First-principles data

r²SCANh run on Ti2ZrHfO8 (P2) finished: calculated E_gap = 4.14 eV